DFT results

Compound  Symmetry  Case  Theory  Remark  Result
B4 ZnO  -  vacancy on the Zn sublattice next to a Li atom occupying a Zn lattice site, charge -2, spin 1/2, about C1 symmetry, nucleus: O with 4 Zn at 1.97 to 1.99 Å, 3.01 Å from the atom with the most spin  PBEsol on HSE06 geometries  -  isotropic ¹⁷O hyperfine constant A_iso -1.16 MHz; b(¹⁷O) in A∥ = a + 2b -6.20 MHz; oxygen-17 quadrupole coupling constant (QCC) 0.27 MHz; integrated spin magnetization in the atom's Voronoi volume 0.036 electrons
amorphous 1:3:2 indium-gallium-zinc oxide  -  O atom (bonded to 1 In, 1 Ga and 2 Zn; 3.36 Å from the defect) at an O vacancy holding one H (charge -1; as H on metal; the missing O was bonded to 1 In and 2 Ga; nearest metals Ga at 1.8 Å, Ga at 2.0 Å, Ga at 2.8 Å, In at 3.0 Å and Zn at 3.3 Å)  LAK on r2SCAN geometries  such values missed their lab check; a learned potential made the glass; metals trap two of the electrons, and in HSE06 such forms are almost never as stable as charge +1; includes a lasting rearrangement of the glass  ¹⁷O C_Q -2.15 MHz
F⁻-assisted hydrolysis of the Si–Si bond in the silicon cluster model SiH2(SiH3)-SiH3 in aqueous solution  -  3 extra explicit H2O, [etchant] = 1 M, direct route, no adduct  DLPNO-CCSD(T)/CBS//B3LYP-D4 plus ωB97M-V/SMD solvation  this method missed its lab check  reactant-complex free energy at 25 °C, referenced to the free reactants 32.0 kJ/mol; free energy at 25 °C of the bond-cleaved intermediate with a new group on the centre, relative to the isolated reactants 109.6 kJ/mol; G(TS2) − G(separated reactants) for H transfer at 25 °C 110.8 kJ/mol; G(product complex) − G(separated reactants) at 25 °C -31.5 kJ/mol
CoSi  P213  free-standing 0.66 nm thick (100) film, 12 atomic layers, both faces Co/Si-terminated and cut 0.87 Å above the next Co/Si layer, with 5.2 F atoms/nm² adsorbed in an ordered layer on the top face, 300 K, current along the more conductive in-plane <100> axis  RPBE on rescaled r2SCAN geometries  not checked against measurements; functionals differ widely on its moments; for the clean film: very sensitive to the Fermi level  ballistic conductance relative to the clean film along the same crystal direction 0.917
Al(hfac) adsorbed on Ir(111)  -  hfac: hexafluoroacetylacetonate  optB88-vdW//rev-vdW-DF2  the same calculation in rev-vdW-DF2 missed its lab check  energy of formation from Al(s), H2O(g), CH4(g), HF(g) and H2(g) 5.60 eV
dissociation of RhO(hfac)* into RhO* and hfac* on Rh(111)  -  hfac: hexafluoroacetylacetonate  RPBE//rev-vdW-DF2  -  activation barrier relative to the adsorbed reactant 0.91 eV
BF3 on CH3-terminated Si(111), all top-layer Si dangling bonds capped by CH3  -  0.87 intact molecules per nm²  r2SCAN+rVV10  not checked against measurements; at best metastable, as a reacted form is lower in r2SCAN+rVV10  E_ad (negative values indicate attraction to the surface) -0.22 eV
nitrided SiO2 on Si0.75Ge0.25(110) strained to Si  -  model's 12 Ge atoms bonded to four Si in the Si0.75Ge0.25 in a stack  PBEsol on HSE06 geometries  atoms' shifts narrowly missed their lab check; one small model of the interface  average Ge 2p binding-energy shift in the initial-state approximation, referenced to the mean of the germanium atoms inside the Si0.75Ge0.25 -0.01 eV; minimum initial-state ΔBE(Ge 2p) vs. mean line in the Si0.75Ge0.25 interior -0.12 eV; highest initial-state contribution to the Ge 2p XPS shift from the mean line inside the Si0.75Ge0.25 0.13 eV
Nb-substituted SnO2 (P42/mnm, 2.08% of the Sn sublattice, dopant concentration 5.7×10²⁰ cm⁻³)  -  neutral dopants on a regular lattice, r2SCAN cell of the dopant-free crystal, SOC off  r2SCAN  not checked against measurements; dopant states pin the Fermi level, so the carrier count is an estimate  mean energy of the second-lowest Nb d level in the conduction band (above the valence band edge) 2.71 eV; bottom of the second-lowest Nb d level in the conduction band (above the valence band edge) 2.68 eV; top of the second-lowest Nb d level in the conduction band (above the valence band edge) 2.72 eV; filling of the second-lowest Nb d level in the conduction band 1 %; share on Nb of the second-lowest Nb d level in the conduction band 70 %
polar Pca2₁ phase of HfO2 with 12.5 cat.% Al and compensating vacancies on 3.12% of O sites  -  unstressed, disorder represented by a single Hf28Al4O62 quasirandom cell  r2SCAN+rVV10  not checked against measurements; a more distorted form of the stress-free polar phase is lower  average high-frequency dielectric constant ε_∞ 4.50
amorphous indium zinc oxide with an atomic In:Zn ratio of 1:5  -  O atom (bonded to 1 In and 3 Zn; 3.02 Å from the defect) at interstitial H (charge +1; as a hydroxyl; nearest metals Zn at 2.5 Å, Zn at 2.5 Å, Zn at 2.6 Å, Zn at 2.7 Å and Zn at 2.8 Å)  r2SCAN  such values missed their lab check; a learned potential made the glass; includes a lasting rearrangement of the glass; the sign means little, as η is near 1  ¹⁷O C_Q -2.31 MHz; η_Q 0.99
cubic RuAl  Pm-3m  argon trapped by the ruthenium vacancy, Ar with 8 Al and 6 Ru neighbors  r2SCAN  rough, from a coarse k-mesh  relaxation volume 12.5 Å3
a-SiO2 (4.1 OH/nm²)  -  reaction O-[C3H9Si]* + MoO2Br2 → O-MoOBr2(O[C3H9Si])* at a full inhibitor layer of (dimethylamino)trimethylsilane (bound by SiMe3(NMe2) + H* → SiC3H9* + C2H7N; 2.8 per nm²), 1.45 nm² surface unit cell, gas-phase pressure of 10 Pa  transition-state theory on r2SCAN+rVV10  not checked against measurements; one patch of a glass that a learned potential made; the slab has a lower form; with estimated vibrations  log10 of the frequency factor for reaction of the adsorbed molecule in s⁻¹ at 400 °C 11.9; log10 of the forward rate constant from the adsorbed state (s⁻¹) at 400 °C 0.7
gaseous MoCpF2⁻  -  triplet, anion of: (cyclopentadienyl)difluoromolybdenum  PBE0-D3(BJ)//ωB97X-D3(BJ)  -  singlet–triplet splitting ΔE_ST (singlet minus triplet, no ZPE) 0.29 eV; E_el(quintet) − E_el(triplet) 0.43 eV
gas-phase dissociative ionization e⁻ + C5F12 → n-C4F9⁺ + CF3 + 2 e⁻  -  parent molecule: perfluoropentane  PBE0-D3(BJ)//ωB97X-D3(BJ)  -  0 K thermochemical threshold energy 12.58 eV
appearance of Cl⁺ from gaseous ZrCl3(OAc) under electron impact (co-products: ZrCl2(OAc) + 2 e⁻)  -  -  r2SCAN-D4//ωB97X-D3(BJ)  not checked against measurements  0 K thermochemical threshold energy 17.82 eV
the aqueous cleavage of the Si-N bond of Si(NH2)2F-NHSiH3 (a cluster model of silicon nitride) by water  -  no further explicit waters, etchant at 1 mol/L, associative path  ωB97M-V/C-PCM//B3LYP-D4  this method missed its lab check  G(product complex) − G(separated reactants) at 25 °C -24.0 kJ/mol
hydroxylated monoclinic HfO2(-111), with 2.3 terminal OH and 2.3 bridging OH per nm²  -  band of the wag of CH2 bonded to C and S (mixed with the rock of CH3 bonded to C; one mode per cell) at the reacting site after the step OH* + EtSH → SEt* + H2O, 1.3 nm² cell  PBEsol  such values missed their lab check in r2SCAN+rVV10; the product may have lower forms  vibrational frequency in the harmonic approximation 1219 cm⁻¹
oxygen vacancy in amorphous InGaZnO4  -  3-site average, 1 In + 3 Zn around O  HSE06  a learned potential made the glass; not checked against measurements  minimum single-hop barrier for vacancy migration, q = +2 0.89 eV
B in place of one Si atom in the top plane of the Si-terminated MnP-type RhSi(011) surface  -  lattice parameters b < a < c  rev-vdW-DF2  -  z(B) − z(top atoms of clean surface) -0.45 Å; off-centre displacement of the boron atom 0.46 Å; minimum B–Rh interatomic distance 2.17 Å; minimum B–Si interatomic distance 2.32 Å; partial charge on B from Bader analysis 0.01 e; maximum host-atom displacement 0.10 Å
gas-phase dissociative ionization e⁻ + Fe(CO)4(SMe2) → Fe(CO)3(SMe2)⁺ + CO + 2 e⁻  -  -  B2GP-PLYP-D3(BJ)//ωB97X-D3(BJ)  not checked against measurements; the double hybrid and the other functionals disagree; a ground state's spin is unsure  0 K thermochemical threshold energy 9.70 eV
SiO2 layer on the (111) surface of silicon  -  Si atom (bonded to 3 O at 1.60 to 1.64 Å and 1 Si at 2.38 Å; 1.3 Å from the defect's centre; 2.2 Å into the amorphous SiO2 from the interface) at an O vacancy (charge 0; 2.2 Å into the amorphous SiO2 from the interface) in a stack  HSE06 ΔSCF  atoms' shifts narrowly missed their lab check; one small model of the interface; the frozen core made Si's shifts 12% too large in test molecules; includes this model's interface dipole  Si 2p core-level shift relative to the mean binding energy inside defect-free Si 2.67 eV
vitreous HfSiO4  -  one He atom, energetically preferred site in one glass model, centered 3.04 Å from the nearest atom of the unperturbed network, closest approach He–O at 3.04 Å  r2SCAN on r2SCAN+rVV10 geometries  not checked against measurements; a learned potential made the glass  insertion energy (from the gas phase, negative when bound) -0.01 eV
gaseous WI5⁻  -  anion of: tungsten pentaiodide  ωB97M-V//ωB97X-D3(BJ)  -  ground-state multiplicity 3
Al(CH3)2Cl + SiH2Cl2 → Al(SiHCl2)(CH3)2 + HCl (silylation, gas phase)  -  -  PBE0-D3(BJ)//ωB97X-D3(BJ)  not checked against measurements; the saddle lies below the separated products  ΔH‡(298 K) relative to separated reactants on the singlet surface 138.1 kJ/mol
amorphous 2:1:1 indium-gallium-zinc oxide  -  O atom (bonded to 2 In and 1 Zn; 2.82 Å from the defect) at an O vacancy holding one H (charge +1; as H on metal; the missing O was bonded to 1 In, 1 Ga and 1 Zn; nearest metals Ga at 1.8 Å, In at 2.3 Å, Zn at 2.6 Å, Ga at 3.3 Å and Zn at 3.5 Å)  HSE06 on r2SCAN geometries  such values missed their lab check; a learned potential made the glass  ¹⁷O C_Q 5.28 MHz
gaseous Co(OAc)2  -  name: bis(acetato)cobalt  ωB97X-D3(BJ)  -  distance from the cobalt centre to a ligand oxygen atom 2.024 Å; smallest ∠(O–Co–O) 65 °; largest O–Co–O bond angle 136 °
hexagonal Ti  P6_3/mmc  I_2 stacking fault on (0001)  r2SCAN  not checked against measurements  planar fault energy 343 mJ/m²; unrelaxed fault energy 349 mJ/m²
NH3 adsorbed on bare bixbyite In2O3(111)  -  coverage 0.56 per nm², intact  HSE06-D3//r2SCAN+rVV10  -  E_ad (negative values indicate attraction to the surface) -1.05 eV
Ru(0001), with a quarter layer of O in hcp hollows (2×2)  -  Br atom (bonded to 3 Ru of the surface) of reacted HBr (split into Br (on Ru) and H (on Ru)), coverage 0.99 per nm²  PBEsol ΔSCF on r2SCAN+rVV10 geometries  not checked against measurements; other products may be lower  Br 3d5/2 BE shift (after adding the work function of the surface without adsorbates, reference: Br attached to H in HBr vapor) -2.84 eV
Mo (110), bare  -  MoOF4 adsorbed on a full inhibitor layer of bis(dimethylamino)dimethylsilane (bound by SiMe2(NMe2)2 → SiC6H17N2* + ½ H2; 2.0 per nm²), 1.54 nm² surface unit cell, gas-phase pressure of 10 Pa  transition-state theory on optB88-vdW//r2SCAN+rVV10  not checked against measurements; the inhibitors move aside, over an unknown barrier; with estimated vibrations  log10 θ_eq of the intact molecule at 400 °C, neglecting reactions 0.0
orthorhombic TiSi  Pnma  isolated [010] wire in vacuum, 0.85 nm in diameter,, 14 atoms per unit cell, composition Ti7Si7  RPBE on rescaled r2SCAN geometries  -  N(E_F) 0.742 states/(eV atom)